DFT results

- Ga5As2Sb3 (space group Cm), neutral Ga vacancy (site 3 of 5), 30-atom cell, from the pure elements: PBEsol+D3 (remark: doubtful: it includes the strain energy of another functional's geometry) energy of formation 2.49 eV
- Al2IrO6 (space group P42/mnm, No. 136), neutral antisite aluminum on the iridium sublattice (Al_Ir), 36-atom cell, from the pure elements: MACE-MPA-0 (machine-learned potential) energy of formation -3.26 eV
- SrCsBr3 (space group R-3, No. 148), neutral xenon interstitial (Xe_i), 30-atom cell, from the pure elements: r²SCAN energy of formation 0.44 eV
- TcRb2Cl6 (space group Fm-3m, No. 225), neutral technetium vacancy defect (Vac_Tc), 36-atom cell, from the pure elements: r2SCAN+SOC energy of formation 6.03 eV
- AgNaO (space group Cmme, No. 67), neutral sodium vacancy defect (Vac_Na), 24-atom cell, from the pure elements: DFT-LDA energy of formation 2.86 eV
- AgCaSr (space group I4mm, No. 107), neutral strontium vacancy defect (Vac_Sr), 27-atom cell, from the pure elements: MACE-MPA-0 (machine-learned potential) energy of formation 0.91 eV
- InCa5Si2 (space group Fmmm, No. 69), neutral nitrogen interstitial (N_i), 32-atom cell, from the pure elements: HSE (remark: doubtful: it includes the strain energy of another functional's geometry) energy of formation -0.91 eV
- ZnAu2PtBa6 (space group R3, No. 146), neutral platinum self-interstitial (Pt_i), 30-atom cell, from the pure elements: GGA-PBEsol energy of formation -1.26 eV
- Al2Cu9Ge (space group P4/mmm, No. 123), neutral copper vacancy defect (Vac_Cu) (site 1 of 4), 48-atom cell, from the pure elements: MACE-MPA-0 (machine-learned potential) energy of formation 0.37 eV
- Zn7PtSr2 (space group P-4m2, No. 115), neutral xenon interstitial (Xe_i), 30-atom cell, from the pure elements: GGA-PBEsol energy of formation 6.37 eV
- TaHf2VC4 (space group R-3m, No. 166), neutral vanadium vacancy defect (Va_V), 32-atom cell, from the pure elements: PET-OMat-S (machine-learned potential) energy of formation 6.14 eV
- Mg4BaGeSi2 (space group P4/mmm, No. 123), neutral antisite magnesium on the germanium sublattice (Mg_Ge), 32-atom cell, from the pure elements: r²SCAN energy of formation 2.58 eV
- W3Nb5 (space group P4/mmm, No. 123), neutral tungsten vacancy defect (Vac_W) (site 1 of 2), 32-atom cell, Nb-rich: r²SCAN energy of formation 2.65 eV
- Pt5ZrAs (space group P4/mmm, No. 123), neutral antisite platinum on the zirconium sublattice (Pt_Zr), 28-atom cell, from the pure elements: GGA-PBEsol energy of formation 4.11 eV
- RbO4Br (space group Pnma, No. 62), neutral bromine vacancy defect (Vac_Br), 48-atom cell, from the pure elements: r²SCAN (remark: doubtful: the cell isn't fully relaxed) energy of formation 0.28 eV
- Ti3SiO8 (space group Pm), neutral Si-on-Ti antisite (site 1 of 3), 24-atom cell, from the pure elements: r²SCAN energy of formation 1.27 eV
- V4C3 (space group Cmmm, No. 65), neutral carbon vacancy defect (Va_C) (site 1 of 2), 28-atom cell, V-rich: GGA-PBEsol energy of formation 0.87 eV
- In2AuBaGe (space group I4mm, No. 107), neutral gold vacancy defect (Vac_Au), 25-atom cell, from the pure elements: GGA-PBEsol energy of formation 1.47 eV
- AlAgMo3Nb3 (space group R3, No. 146), neutral antisite niobium on the molybdenum sublattice (Nb_Mo), 32-atom cell, from the pure elements: GGA-PBEsol energy of formation 0.00 eV
- CuLi3Cl4 (space group R3m, No. 160), neutral chlorine vacancy defect (Vac_Cl) (site 3 of 4), 32-atom cell, from the pure elements: WC (remark: doubtful: it includes the strain energy of another functional's geometry) energy of formation 5.01 eV
- AsS2, neutral sulfur vacancy defect (Vac_S) (next to 2 As) in a sheet, 30-atom cell, S-rich: vdW-DF2 (remark: doubtful: it includes the strain energy of another functional's geometry) energy of formation 0.64 eV
- HfSeTe (space group Cm, No. 8), neutral antisite hafnium on the tellurium sublattice (Hf_Te) (site 3 of 3), 27-atom cell, from the pure elements: PET-OMAD-S (machine-learned potential) (remark: doubtful: it includes the strain energy of another functional's geometry) energy of formation 2.94 eV
- ZrHfSSe3 (space group P-3m1, No. 164), neutral antisite zirconium on the hafnium sublattice (Zr_Hf), 48-atom cell, from the pure elements: r2SCAN+D3(BJ) energy of formation -0.04 eV
- anti-ThCr2Si2-type BiLa2O2, neutral bismuth vacancy defect (Vac_Bi), 25-atom cell, from the pure elements: WC (remark: doubtful: it includes the strain energy of another functional's geometry) energy of formation 1.63 eV
- Zr4O (space group R-3, No. 148), neutral oxygen vacancy defect (Vac_O) (site 1 of 2), 30-atom cell, Zr-rich: GGA-PBEsol energy of formation -0.07 eV
- TaSr2O4 (space group I4/mmm, No. 139), neutral tantalum self-interstitial (Ta_i), 35-atom cell, from the pure elements: HSE (remark: doubtful: it includes the strain energy of another functional's geometry) energy of formation 5.89 eV
- AlLa2SrO (space group P4/mmm, No. 123), neutral oxygen vacancy defect (Vac_O), 30-atom cell, from the pure elements: WC (remark: doubtful: it includes the strain energy of another functional's geometry) energy of formation 7.41 eV
- NbSn3TiS10 (space group P3m1, No. 156), neutral antisite titanium on the tin sublattice (Ti_Sn) (site 2 of 3), 45-atom cell, from the pure elements: r2SCAN+D3(BJ) energy of formation -2.44 eV
- Al3AuZr2 (space group R-3m, No. 166), neutral antisite aluminum on the gold sublattice (Al_Au), 48-atom cell, from the pure elements: r²SCAN energy of formation 0.35 eV
- Ir4ZrMg3 (space group P4/mmm, No. 123), neutral magnesium vacancy defect (Vac_Mg) (site 3 of 3), 32-atom cell, from the pure elements: r²SCAN energy of formation 3.56 eV
- Zr3Sc2CaN6 (space group P-1, No. 2), neutral hydrogen interstitial (H_i), 36-atom cell, from the pure elements: vdW-DF3-opt2 (remark: doubtful: it includes the strain energy of another functional's geometry) energy of formation 1.07 eV
- Ni2PtSi3 (space group R3m, No. 160), neutral silicon vacancy defect (Vac_Si) (site 1 of 3), 24-atom cell, from the pure elements: PET-OMat-S (machine-learned potential) energy of formation 2.24 eV